Computed values

When monoclinic AlFe5 (C2/m, No. 12) (FM) is calculated with HSE06, the calculated band gap is 0.0 eV.

We ran SOGGA on orthorhombic In5Cu8Ni (Amm2, No. 38) and found that its volume is 15 Å³ per atom.